With r2SCAN+rVV10//rev-vdW-DF2, we obtain for the reaction Cu(dmap)2* → Cu(CH3N(CH3)CH2CH(CH2)O)(dmap)* + H* on Al-terminated θ-CuAl2(001) precovered with 15.9 Al per nm² (1.83 nm² cell, dmap: 1-dimethylamino-2-propoxide) (remark: the same calculation in rev-vdW-DF2 missed its lab check on clean surfaces' barriers; an adsorbed state may be short-lived; the surface itself rearranges; only an estimate, as no saddle converged) a forward activation barrier from the adsorbed reactant of 2.07 eV.
Calculations on H trapped at a vacancy of N in Ti2AlN (P63/mmc) with RPBE on rescaled r2SCAN geometries (remark: not checked against measurements) yield a log₁₀ cv for 50% H trapping at 100 °C (cv in vacancies per host atom) of -13.3, a log₁₀ cv for 50% H trapping at 400 °C (cv in vacancies per host atom) of -7.4 and a log₁₀ cv for 50% H trapping at 800 °C (cv in vacancies per host atom) of -4.7.
Calculations on gaseous VH (name: vanadium monohydride) with ωB97X-D3(BJ) yield a net atomic charge of vanadium in the Hirshfeld scheme of 0.20 e, a net atomic charge of hydrogen in the Hirshfeld scheme of -0.20 e, an unpaired spin population on vanadium from Hirshfeld analysis of 3.98 and an unpaired spin population on hydrogen from Hirshfeld analysis of 0.02.
Calculations on the reaction NH3(g) + H* → NH2* + H2(g) (exchange with a surface group; the two bonds swap partners) at a surface C atom on H-terminated 4H-SiC(000-1) (0.98 nm² slab cell) with RPBE//r2SCAN+rVV10 (remark: not checked against measurements) yield a transition-state energy relative to the adsorbed state of 4.47 eV, a transition-state energy relative to the separated reactants of 4.52 eV, a backward barrier from the adsorbed products of 3.04 eV and an overall energy barrier including desorption (largest rise from any state to a later one) of 4.52 eV.
With r2SCAN+rVV10, we obtain for the reaction ethanedithiol → C2H5S2* + H* (by C-H scission; ethanedithiol = 1,2-ethanedithiol) on clean Ru(0001) surface (lateral cell area: 1.01 nm²) (remark: not checked against measurements) a ΔEr for forming the adsorbed products from the non-interacting reactants, with the surface annealed of -3.56 eV.
Calculations on a vacancy of Ga in wurtzite GaN (P63mc) (net spin 2 μB at charge -1 and 1 μB at charge -2) with HISS (remark: such values missed their lab check) yield a structural relaxation energy of the q = -1 state from the atomic positions of the q = -2 state of 0.69 eV, a Huang–Rhys factor in charge state -1, starting from the geometry of charge state -2 of 16, an effective phonon energy ħΩ in charge state -1, along the -1/-2 configuration coordinate of 39 meV, a structural relaxation energy of the q = -2 state from the atomic positions of the q = -1 state of 0.73 eV, a Huang–Rhys factor in charge state -2, starting from the geometry of charge state -1 of 16 and an effective phonon energy ħΩ in charge state -2, along the -1/-2 configuration coordinate of 41 meV.
With r2SCAN+rVV10 with PBEsol's Born charges and ε∞, we obtain for perovskite SrTiO3 ((111) film clamped to the lattice of BaSnO3, space group Cc, pseudocubic axes a ≤ b ≤ c, single domain at 0 K and fixed strain) (remark: this method missed its lab check; the cell is polar, so this may be a frozen ferroelectric's response; omits the quantum motion that keeps real SrTiO3 non-polar) an average static permittivity ⟨εs⟩ of 45.5, an out-of-plane static dielectric constant of 32.6, a static relative permittivity along the a axis of 34.0, a static dielectric tensor component εbb of 51.1 and a static dielectric constant along c of 51.3.
With CCSD(T)//PBE0-D3(BJ), we obtain for the gas-phase reaction SnCl3(OiPr) → SnCl3(OH) + propene (remark: not checked against measurements) an enthalpy of activation, ΔH‡, at T = 298 K for one step of 233.1 kJ/mol.